{"compound": "BaCd2PtSi", "space_group": "I4mm", "method": "HSE06 hybrid DFT", "atomic volume [A^3/atom]": 23.9}